Computed values

HSE06 on r2SCAN geometries run on reduced-density amorphous InGaZnO4 (ρ = 5.53 g cm⁻³), In atom (neighbours O at 2.12, 2.16, 2.18, 2.22 and 2.33 Å; nearest metal Ga at 2.97 Å; 5.89 Å from the defect) at an O vacancy (charge +1; the missing O was bonded to 1 Ga and 2 Zn; nearest metals Ga at 1.8 Å, Zn at 1.9 Å, Zn at 2.2 Å, Zn at 3.2 Å and Zn at 3.5 Å) (remark: not checked against measurements; a learned potential made the glass; this method's Ga and In couplings were 30 to 70% too small in two measured radicals; the isotropic part lacks core polarization; this form is never the stable one in HSE06) finished: ¹¹⁵In Fermi contact hyperfine coupling = 729 MHz, ¹¹⁵In A-tensor principal value (smallest by absolute value) = 694 MHz, ¹¹⁵In hyperfine coupling tensor principal component (intermediate in magnitude) = 695 MHz, largest-magnitude principal value of the ¹¹⁵In hyperfine tensor = 798 MHz